r2SCAN predicts that HfAu3Al [Pm-3m] has a Hf 5d projected DOS at the Fermi level (states/eV per Hf atom) of 1.15, an Au 5d projected DOS at the Fermi level (states/eV per Au atom) of 0.12 and an Al 3p projected DOS at the Fermi level (states/eV per Al atom) of 0.37.
r²SCAN+rVV10 predicts that Ca3As2 [P-3m1, trigonal] has an avg. Bader charge (Ca) of 1.40 e and an avg. Bader charge (As) of -2.10 e.
r2SCAN predicts that Ca2ScHfAs4 [P2/m, monoclinic] has a real part of the dielectric constant at a wavelength of 633 nm of 4.2 and an optical dielectric constant (imaginary part, 633 nm) of 10.
r²SCAN+U predicts that ZrV2F8 [C2/m, monoclinic] has an energy above the hull (EAH) of 60 meV atom⁻¹ and a density of 3.93 g/cm3.
r2SCAN predicts that MgPdCuAu [Pmmm, orthorhombic] has a NN Cu–Au separation of 2.71 Å and a NN Mg–Pd separation of 2.71 Å.
r2SCAN gives Ba3Mg4In4 [Immm] a ⟨V_Bader⟩(Ba) of 30.9 Å3, a ⟨V_Bader⟩(Mg) of 12.4 Å3 and a ⟨V_Bader⟩(In) of 52.2 Å3.
r2SCAN gives CaCrIn5 [P4/mmm, tetragonal] a μ_Ca of -0.05 μ_B and a μ_Cr of 3.58 μ_B.
r²SCAN+rVV10 gives La3PtTe2 [I4/mmm] a bare intraband plasma frequency ħω_p of 2.38 eV, a lowest of the three principal unscreened plasma energies of 1.37 eV, a position of the lowest plasmon resonance of 11.27 eV, an opaque-surface solar absorptance α_sol of 66 %, a T_vis of a 10 nm film of 67 % and a spectral width of the indefinite-permittivity range of 0.00 eV.
r2SCAN gives YNiPdSn [F-43m, cubic] an imaginary part of the dielectric constant due to interband transitions at 3 eV of 6.7 and an imaginary part of the dielectric constant due to interband transitions at 5 eV of 11.
r2SCAN gives SrCuH2F8 [P-1, triclinic] a calculated smallest direct band-gap energy Eg,dir of 0.88 eV.
r2SCAN gives CuNiCo4Se8 [F-43m, cubic] an electric field gradient Vzz at Cu of 0.00 ×10²¹ V/m², an electric field gradient Vzz at Ni of 0.00 ×10²¹ V/m², an electric field gradient Vzz at Co of -2.41 ×10²¹ V/m², a η of the EFG at Co of 0.00, a magnitude of e²qQ/h at the Co site of 24.5 MHz and a highest zero-field quadrupole resonance frequency of the Co nuclei of 5.25 MHz.
r²SCAN+rVV10 predicts that C10H18MnN2O8 [P2_1/c, monoclinic] has an avg. Bader charge (N) of -1.31 e, an avg. Bader charge (H) of 0.20 e, an avg. Bader charge (Mn) of 1.60 e, an avg. Bader charge (C) of 0.77 e and an avg. Bader charge (O) of -1.28 e.